DFT results

CaPdGa2Ge (I4mm, No. 107) by PBEsol+SOC -> density of states within about 0.2 eV of the Fermi level 0.320 states/eV per atom
PuCoC2 (Amm2, No. 38) by PBEsol -> density of states within about 0.2 eV of the Fermi level 1.765 states/eV per atom, mean Fermi velocity 0.815 10⁵ m/s, spin polarisation near the Fermi level 87.34 %, largest spin moment on one atom 4.341 μB
(11-20)-oriented La6Co2Pd surface (P-31m, No. 162), 7.0 Å film by HSE06 -> density of states within about 0.2 eV of the Fermi level 0.766 states/eV per atom
(10-10)-oriented Sr2Ag3In6 surface (P-62m, No. 189), 7.3 Å film by PBEsol (remark: doubtful) -> density of states within about 0.2 eV of the Fermi level 0.449 states/eV per atom
(100)-oriented LaAg2Zn2 surface (I4/mmm, No. 139), 8.5 Å film by r2SCAN+SOC (remark: doubtful) -> density of states within about 0.2 eV of the Fermi level 0.581 states/eV per atom
(10-10)-oriented Zr2Pd4ZnAl surface (P-3m1, No. 164), 3.7 Å film by vdW-DF3-opt2 -> density of states within about 0.2 eV of the Fermi level 0.803 states/eV per atom
PtAu3, (11-20) slab, about 7 Å thick ({110} on the underlying cubic axes) by HSE06 (remark: doubtful) -> density of states within about 0.2 eV of the Fermi level 0.328 states/eV per atom
(110)-oriented Ti4Rh5Al surface (P4/mmm, No. 123), 6.2 Å film by PBEsol -> density of states within about 0.2 eV of the Fermi level 0.922 states/eV per atom
TiNb, (110) film, about 10 Å thick, with Ga for the outermost Nb by HSE12s -> density of states within about 0.2 eV of the Fermi level 0.775 states/eV per atom
MnPdP (P4/nmm, No. 129) by optB88-vdW -> density of states within about 0.2 eV of the Fermi level 0.412 states/eV per atom, spin polarisation near the Fermi level -49.58 %, largest spin moment on one atom 1.928 μB
SrNi4P2 (P42/mnm), (001) surface, 7.0 Å film by r2SCAN -> density of states within about 0.2 eV of the Fermi level 0.911 states/eV per atom
(001)-oriented Ba3Au2Ge4 surface (C2/m, No. 12), 9.0 Å film by r2SCAN+SOC -> density of states within about 0.2 eV of the Fermi level 0.636 states/eV per atom
Co2CuAl3 (P4/mmm, No. 123) by LDA -> density of states within about 0.2 eV of the Fermi level 0.405 states/eV per atom
TaMoS3Se (Cm, No. 8), isolated sheet, 1 layer by rVV10 -> density of states within about 0.2 eV of the Fermi level 0.575 states/eV per atom
BaSrIrGa (R3m, No. 160) by LDA -> density of states within about 0.2 eV of the Fermi level 0.849 states/eV per atom, mean Fermi velocity 2.565 10⁵ m/s
BaAg2Bi2 (P4/nmm) by r2SCAN+SOC -> density of states within about 0.2 eV of the Fermi level 0.303 states/eV per atom
Y3RhGa3Sn2, (10-10) slab, about 12 Å thick (on the ordered crystal's own axes) by SG4 -> density of states within about 0.2 eV of the Fermi level 0.507 states/eV per atom
MgPdAuZn (F-43m, No. 216) by HSEsol -> density of states within about 0.2 eV of the Fermi level 0.265 states/eV per atom, mean Fermi velocity 13.22 10⁵ m/s
WMo (P4/nmm) by HSE12s -> density of states within about 0.2 eV of the Fermi level 0.397 states/eV per atom
(110)-oriented C1b MnRhSb surface, 10.6 Å film by r2SCAN -> density of states within about 0.2 eV of the Fermi level 0.549 states/eV per atom, spin polarisation near the Fermi level 3.38 %, largest spin moment on one atom 4.251 μB
Co5Pt2 (C2/m), (001) surface, 17.1 Å film by HSE06 -> density of states within about 0.2 eV of the Fermi level 0.274 states/eV per atom, spin polarisation near the Fermi level -17.37 %, largest spin moment on one atom 2.369 μB
Ca3CuN2O (P4/mmm), (110) surface, 4.9 Å film by PBEsol -> density of states within about 0.2 eV of the Fermi level 0.729 states/eV per atom
Nb4VSn2 (R-3m), (0001) surface, 13.1 Å film by r2SCAN -> density of states within about 0.2 eV of the Fermi level 0.700 states/eV per atom, spin polarisation near the Fermi level 13.50 %, largest spin moment on one atom 1.154 μB
(100)-oriented VWMoGe6 surface (Fmm2, No. 42), 9.3 Å film by MS0 -> density of states within about 0.2 eV of the Fermi level 0.548 states/eV per atom, spin polarisation near the Fermi level -10.34 %, largest spin moment on one atom 2.159 μB
Sc3RhPd2Ga3 (P-62m), (10-10) surface, 19.0 Å film by r2SCAN -> density of states within about 0.2 eV of the Fermi level 0.622 states/eV per atom
NiAu4Cu5 (P4/mmm), (110) surface, 8.2 Å film by AM05 (remark: doubtful) -> density of states within about 0.2 eV of the Fermi level 0.413 states/eV per atom
NaCl-type GaTe by TASK -> density of states within about 0.2 eV of the Fermi level 0.378 states/eV per atom, mean Fermi velocity 11.77 10⁵ m/s
(0001)-oriented Ni2AuSn2Sb2 surface (R-3m, No. 166), 8.8 Å film by PBEsol -> density of states within about 0.2 eV of the Fermi level 0.644 states/eV per atom
(11-20)-oriented TaTi2SiC4 surface (P3m1, No. 156), 4.9 Å film by AM05 -> density of states within about 0.2 eV of the Fermi level 0.198 states/eV per atom
CrIr4, (110) slab, about 8 Å thick ({210} on the underlying cubic axes), with Au for the outermost Ir by LDA -> density of states within about 0.2 eV of the Fermi level 1.266 states/eV per atom, spin polarisation near the Fermi level 1.96 %, largest spin moment on one atom 0.862 μB
VCu2 (P6/mmm), (10-10) surface, 17.9 Å film by r2SCAN -> density of states within about 0.2 eV of the Fermi level 0.696 states/eV per atom
(100)-oriented SrNiGe3 surface (I4mm, No. 107), 8.7 Å film by r2SCAN+rVV10 (remark: doubtful) -> density of states within about 0.2 eV of the Fermi level 0.406 states/eV per atom